First-principles data

cubic gallium(III) arsenide, pair made of beryllium substituting for gallium and an arsenic monovacancy (BeGa–VAs), Q = +1, S = 1/2, point group ~Cs by HSE06 (remark: this charge is never the stable one) => net spin on all the As atoms 0.25 electrons, net spin on all the Be atoms 0.03 electrons, net spin on all the Ga atoms 0.72 electrons